Simulation summary

r²SCAN predicts that neutral Fe_Mn in ScMnFe4 [No. 216] (24-atom supercell) has an average nearest-neighbor outward relaxation at the defect site of -0.019 Å and a maximum atomic displacement in the host lattice of 0.020 Å. GGA-PBEsol predicts that neutral V_Co (site 2 of 2) in NbWCo6 [No. 187] (24-atom supercell) has an average nearest-neighbor outward relaxation at the defect site of -0.016 Å and a maximum atomic displacement in the host lattice of 0.116 Å. r²SCAN gives neutral As_In (site 5 of 7) in In7GaAs5Sb3 [No. 160] (48-atom supercell) an average nearest-neighbor outward relaxation at the defect site of -0.017 Å and a maximum atomic displacement in the host lattice of 0.098 Å. r²SCAN gives a neutral S vacancy (site 7 of 8) in Cd4Hg3ZnS8 [Pm] (32-atom cell) an average nearest-neighbor outward relaxation at the defect site of -0.284 Å and a maximum atomic displacement in the host lattice of 0.660 Å. r²SCAN gives neutral In_Au (site 2 of 2) in Au4InSb [No. 13] (24-atom supercell) an average nearest-neighbor outward relaxation at the defect site of 0.051 Å and a maximum atomic displacement in the host lattice of 0.256 Å. r²SCAN gives neutral V_N (next to 4 Al and 2 In) in InAl3N4 [No. 65] (32-atom supercell) an average nearest-neighbor outward relaxation at the defect site of 0.003 Å and a maximum atomic displacement in the host lattice of 0.225 Å. r²SCAN predicts that a neutral In-on-Mn antisite in MnIn2GeO6 [R3] (40-atom cell) has an average nearest-neighbor outward relaxation at the defect site of -0.002 Å and a maximum atomic displacement in the host lattice of 0.110 Å. r²SCAN gives a neutral Pt-on-Ru antisite in RuPt [R-3m] (32-atom cell) an average nearest-neighbor outward relaxation at the defect site of 0.031 Å and a maximum atomic displacement in the host lattice of 0.031 Å. HSE predicts that neutral V_Ga in InGa2Al5N8 [No. 115] (32-atom supercell) has an average nearest-neighbor outward relaxation at the defect site of 0.192 Å and a maximum atomic displacement in the host lattice of 0.281 Å. r²SCAN predicts that neutral V_Ir (site 2 of 2) in Zr2MnIr2NiAl2 [No. 115] (32-atom supercell) has an average nearest-neighbor outward relaxation at the defect site of -0.115 Å and a maximum atomic displacement in the host lattice of 0.240 Å. r²SCAN predicts that neutral Ni_Cu in Ru2NiCuAl2 [No. 99] (24-atom supercell) has an average nearest-neighbor outward relaxation at the defect site of -0.015 Å and a maximum atomic displacement in the host lattice of 0.028 Å. r²SCAN predicts that neutral Mg_Cr in MgCr2Te4 [No. 227] (28-atom supercell) has an average nearest-neighbor outward relaxation at the defect site of 0.120 Å and a maximum atomic displacement in the host lattice of 0.145 Å. r²SCAN predicts that neutral V_Sn (site 3 of 3) in Sr2Ag3AlSn4 [No. 115] (30-atom supercell) has an average nearest-neighbor outward relaxation at the defect site of -0.313 Å and a maximum atomic displacement in the host lattice of 0.777 Å. r²SCAN predicts that a neutral Ru-on-Sn antisite in ZrRu2Sn [P4/mmm] (32-atom cell) has an average nearest-neighbor outward relaxation at the defect site of -0.017 Å and a maximum atomic displacement in the host lattice of 0.095 Å. r²SCAN gives a neutral Pd vacancy in Pd2Ag5 [C2/m] (28-atom cell) an average nearest-neighbor outward relaxation at the defect site of -0.018 Å and a maximum atomic displacement in the host lattice of 0.030 Å. r²SCAN predicts that neutral Ca_Au in CaAu2Ge2 [No. 139] (25-atom supercell) has an average nearest-neighbor outward relaxation at the defect site of 0.232 Å and a maximum atomic displacement in the host lattice of 0.234 Å.